First-principles data

Q: What does r²SCAN give for MgHf$_2$Cu$_6$ (P6/mmm)?
A: The 5d orbital population per Hf atom (occupied states) is 3.3, the DOS-weighted average of E − E$_F$ over occupied Hf 5d states is -2.41 eV, the 3d orbital population per Cu atom (occupied states) is 9.7 and the DOS-weighted average of E − E$_F$ over occupied Cu 3d states is -3.23 eV.

Task: estimate the r²SCAN result for Zr$_5$ZnSn$_3$ (P6$_3$/mcm).
Answer: 5p orbital population per Sn atom (occupied states) 3.0 and DOS-weighted average of E − E$_F$ over occupied Sn 5p states -2.53 eV

Q: What does r²SCAN give for Sc2CuZn2 (C2/m)?
A: The 3d orbital population per Sc atom (occupied states) is 2.0, the DOS-weighted average of E − E$_F$ over occupied Sc 3d states is -1.58 eV, the 3d orbital population per Cu atom (occupied states) is 9.7, the DOS-weighted average of E − E$_F$ over occupied Cu 3d states is -3.51 eV, the 3d orbital population per Zn atom (occupied states) is 9.9 and the DOS-weighted average of E − E$_F$ over occupied Zn 3d states is -7.37 eV.

Task: estimate the r2SCAN+rVV10 result for RbBiZnS$_3$ (P2$_1$/m).
Answer: 4p orbital population per Rb atom (occupied states) 6.0, occupied Rb 4p band center relative to the valence band maximum -10.18 eV, 6s orbital population per Bi atom (occupied states) 2.0, occupied Bi 6s band center relative to the valence band maximum -9.55 eV, 6p orbital population per Bi atom (occupied states) 2.2 and 3d orbital population per Zn atom (occupied states) 10

Task: estimate the r²SCAN result for durangite (NaAl(AsO$_4$)F).
Answer: 3p orbital population per Al atom (occupied states) 0.6, occupied Al 3p band center relative to the valence band maximum -4.86 eV, 4s orbital population per As atom (occupied states) 0.5, occupied As 4s band center relative to the valence band maximum -8.62 eV, 4p orbital population per As atom (occupied states) 1.2 and occupied As 4p band center relative to the valence band maximum -4.75 eV

Task: estimate the r²SCAN result for UNH (R$\bar{3}$m).
Answer: 1s orbital population per H atom (occupied states) 1.1 and DOS-weighted average of E − E$_F$ over occupied H 1s states -4.42 eV

Task: estimate the r2SCAN+U result for KPu$_2$Cl$_6$ (P$\bar{3}$1m).
Answer: 3p orbital population per Cl atom (occupied states) 5.4 and occupied Cl 3p band center relative to the valence band maximum -5.15 eV

Q: What does r2SCAN+rVV10 give for CuPd$_2$Te$_6$ (P$\bar{3}$1m)?
A: The 5p orbital population per Te atom (occupied states) is 4.1 and the DOS-weighted average of E − E$_F$ over occupied Te 5p states is -3.41 eV.

Task: estimate the r2SCAN+rVV10 result for ZnSbN (Cm).
Answer: 2p orbital population per N atom (occupied states) 3.0 and DOS-weighted average of E − E$_F$ over occupied N 2p states -7.22 eV

Q: What does r2SCAN+U give for BaCo$_2$V$_2$O$_8$ (I4$_1$/acd)?
A: The 2p orbital population per O atom (occupied states) is 5.0 and the occupied O 2p band center relative to the valence band maximum is -2.95 eV.

Task: estimate the r²SCAN result for Fe$_3$GeN (P$\bar{4}$m2).
Answer: 3d orbital population per Fe atom (occupied states) 6.7, DOS-weighted average of E − E$_F$ over occupied Fe 3d states -3.06 eV, 4s orbital population per Ge atom (occupied states) 1.6, DOS-weighted average of E − E$_F$ over occupied Ge 4s states -9.79 eV, 4p orbital population per Ge atom (occupied states) 3.2 and DOS-weighted average of E − E$_F$ over occupied Ge 4p states -4.28 eV

Task: estimate the r²SCAN result for Er$_5$Tl$_3$ (P6$_3$/mcm).
Answer: 5d orbital population per Er atom (occupied states) 1.9, DOS-weighted average of E − E$_F$ over occupied Er 5d states -1.41 eV, 6s orbital population per Tl atom (occupied states) 1.3, DOS-weighted average of E − E$_F$ over occupied Tl 6s states -6.80 eV, 6p orbital population per Tl atom (occupied states) 2.6 and DOS-weighted average of E − E$_F$ over occupied Tl 6p states -1.45 eV

Q: What does r²SCAN give for Ba$_2$AgIn$_3$ (Cm)?
A: The 5p orbital population per In atom (occupied states) is 2.6 and the DOS-weighted average of E − E$_F$ over occupied In 5p states is -1.90 eV.

Task: estimate the r²SCAN result for Ba2RuRhGa6 (Immm).
Answer: 5p orbital population per Ba atom (occupied states) 5.9, DOS-weighted average of E − E$_F$ over occupied Ba 5p states -14.07 eV, 4d orbital population per Ru atom (occupied states) 7.5, DOS-weighted average of E − E$_F$ over occupied Ru 4d states -2.94 eV, 4d orbital population per Rh atom (occupied states) 8.4 and DOS-weighted average of E − E$_F$ over occupied Rh 4d states -3.50 eV

Task: estimate the r²SCAN result for TiTa$_2$NbC$_4$ (P2/m).
Answer: 3d orbital population per Ti atom (occupied states) 2.7, DOS-weighted average of E − E$_F$ over occupied Ti 3d states -3.80 eV, 5d orbital population per Ta atom (occupied states) 3.7, 4d orbital population per Nb atom (occupied states) 3.9, 2p orbital population per C atom (occupied states) 3.4 and DOS-weighted average of E − E$_F$ over occupied C 2p states -4.51 eV

Q: What does r²SCAN give for Ca2Zn15Ga2 (R-3m)?
A: The 3d orbital population per Zn atom (occupied states) is 10, the DOS-weighted average of E − E$_F$ over occupied Zn 3d states is -7.82 eV, the 4s orbital population per Ga atom (occupied states) is 1.5, the DOS-weighted average of E − E$_F$ over occupied Ga 4s states is -6.54 eV, the 4p orbital population per Ga atom (occupied states) is 3.3 and the DOS-weighted average of E − E$_F$ over occupied Ga 4p states is -3.71 eV.

Task: estimate the r²SCAN result for ZrMnNiSi$_2$ (I$\bar{4}$m2).
Answer: 4d orbital population per Zr atom (occupied states) 3.2, DOS-weighted average of E − E$_F$ over occupied Zr 4d states -2.65 eV, 3d orbital population per Mn atom (occupied states) 5.9, DOS-weighted average of E − E$_F$ over occupied Mn 3d states -2.57 eV, 3d orbital population per Ni atom (occupied states) 8.9 and DOS-weighted average of E − E$_F$ over occupied Ni 3d states -2.54 eV

Q: What does r²SCAN give for LaRhSn (C2/m)?
A: The 5d orbital population per La atom (occupied states) is 2.1, the DOS-weighted average of E − E$_F$ over occupied La 5d states is -2.79 eV, the 4f orbital population per La atom (occupied states) is 0.2, the DOS-weighted average of E − E$_F$ over occupied La 4f states is -2.17 eV, the 4d orbital population per Rh atom (occupied states) is 8.4 and the DOS-weighted average of E − E$_F$ over occupied Rh 4d states is -2.87 eV.

Q: What does r²SCAN give for Ti$_{13}$Ir$_8$Al$_9$ (R3m)?
A: The 3d orbital population per Ti atom (occupied states) is 2.9, the DOS-weighted average of E − E$_F$ over occupied Ti 3d states is -2.17 eV, the 5d orbital population per Ir atom (occupied states) is 8.0, the DOS-weighted average of E − E$_F$ over occupied Ir 5d states is -3.80 eV, the 3p orbital population per Al atom (occupied states) is 2.5 and the DOS-weighted average of E − E$_F$ over occupied Al 3p states is -3.53 eV.

Task: estimate the r2SCAN+U result for K$_3$TiF$_6$ (P$\bar{1}$).
Answer: 3p orbital population per K atom (occupied states) 6.0, occupied K 3p band center relative to the valence band maximum -14.04 eV, 3d orbital population per Ti atom (occupied states) 2.0, occupied Ti 3d band center relative to the valence band maximum -3.67 eV, 2p orbital population per F atom (occupied states) 5.7 and occupied F 2p band center relative to the valence band maximum -5.57 eV

Task: estimate the r²SCAN result for Y$_2$NiAl$_8$ (P4/mmm).
Answer: 4d orbital population per Y atom (occupied states) 2.7, DOS-weighted average of E − E$_F$ over occupied Y 4d states -2.61 eV, 3d orbital population per Ni atom (occupied states) 8.9, DOS-weighted average of E − E$_F$ over occupied Ni 3d states -2.81 eV, 3p orbital population per Al atom (occupied states) 2.1 and DOS-weighted average of E − E$_F$ over occupied Al 3p states -3.46 eV

Q: What does r2SCAN+rVV10 give for Ca6SbAs3 (Cmc21)?
A: The 5s orbital population per Sb atom (occupied states) is 1.8, the occupied Sb 5s band center relative to the valence band maximum is -7.85 eV, the 5p orbital population per Sb atom (occupied states) is 4.9, the occupied Sb 5p band center relative to the valence band maximum is -0.82 eV, the 4s orbital population per As atom (occupied states) is 1.8 and the occupied As 4s band center relative to the valence band maximum is -9.69 eV.

Task: estimate the r²SCAN result for Lu5Ga3O (I4/mcm).
Answer: 4p orbital population per Ga atom (occupied states) 2.6, DOS-weighted average of E − E$_F$ over occupied Ga 4p states -1.89 eV, 2p orbital population per O atom (occupied states) 4.8 and DOS-weighted average of E − E$_F$ over occupied O 2p states -6.17 eV

Q: What does r²SCAN give for LaHfZn$_2$ (P4/mmm)?
A: The 5d orbital population per La atom (occupied states) is 2.7, the DOS-weighted average of E − E$_F$ over occupied La 5d states is -1.64 eV, the 4f orbital population per La atom (occupied states) is 0.2, the DOS-weighted average of E − E$_F$ over occupied La 4f states is -1.04 eV, the 5d orbital population per Hf atom (occupied states) is 3.5 and the DOS-weighted average of E − E$_F$ over occupied Hf 5d states is -1.90 eV.

Q: What does r²SCAN give for Sc$_7$SnS$_5$ (Cmcm)?
A: The 3d orbital population per Sc atom (occupied states) is 2.0, the DOS-weighted average of E − E$_F$ over occupied Sc 3d states is -2.86 eV, the 5s orbital population per Sn atom (occupied states) is 1.4, the DOS-weighted average of E − E$_F$ over occupied Sn 5s states is -7.86 eV, the 5p orbital population per Sn atom (occupied states) is 3.3 and the DOS-weighted average of E − E$_F$ over occupied Sn 5p states is -2.48 eV.

Q: What does r²SCAN give for Mg2SnGeP4 (I-4)?
A: The 3p orbital population per P atom (occupied states) is 4.2 and the occupied P 3p band center relative to the valence band maximum is -2.13 eV.

Q: What does r2SCAN+rVV10 give for AgMn$_2$InTe$_4$ (I$\bar{4}$2m)?
A: The 4d orbital population per Ag atom (occupied states) is 9.9, the occupied Ag 4d band center relative to the valence band maximum is -3.43 eV, the 3d orbital population per Mn atom (occupied states) is 5.4, the occupied Mn 3d band center relative to the valence band maximum is -2.85 eV, the 5s orbital population per In atom (occupied states) is 1.1 and the occupied In 5s band center relative to the valence band maximum is -5.97 eV.

Q: What does r2SCAN+rVV10 give for C20H20AsF6O4S12 (P-1)?
A: The 4p orbital population per As atom (occupied states) is 0.9, the DOS-weighted average of E − E$_F$ over occupied As 4p states is -8.99 eV, the 2p orbital population per O atom (occupied states) is 4.2, the DOS-weighted average of E − E$_F$ over occupied O 2p states is -5.31 eV, the 3p orbital population per S atom (occupied states) is 3.8 and the DOS-weighted average of E − E$_F$ over occupied S 3p states is -4.57 eV.

Task: estimate the r²SCAN result for BaHfSi2O7 (C2).
Answer: 2p orbital population per O atom (occupied states) 5.1 and occupied O 2p band center relative to the valence band maximum -2.42 eV

Task: estimate the r2SCAN+rVV10 result for K$_2$NaBiCl$_6$ (P2$_1$/c).
Answer: 3p orbital population per K atom (occupied states) 6.0, occupied K 3p band center relative to the valence band maximum -11.43 eV, 6s orbital population per Bi atom (occupied states) 2.0, occupied Bi 6s band center relative to the valence band maximum -8.54 eV, 6p orbital population per Bi atom (occupied states) 1.8 and 3p orbital population per Cl atom (occupied states) 5.6

Q: What does r2SCAN+rVV10 give for Tl6IBr3F2 (C2/m)?
A: The 4p orbital population per Br atom (occupied states) is 5.3, the occupied Br 4p band center relative to the valence band maximum is -1.82 eV, the 2p orbital population per F atom (occupied states) is 5.6 and the occupied F 2p band center relative to the valence band maximum is -3.18 eV.

Task: estimate the r²SCAN result for Sr3Au3Zn8 (C2/m).
Answer: 5d orbital population per Au atom (occupied states) 9.8, DOS-weighted average of E − E$_F$ over occupied Au 5d states -4.78 eV, 3d orbital population per Zn atom (occupied states) 10 and DOS-weighted average of E − E$_F$ over occupied Zn 3d states -7.46 eV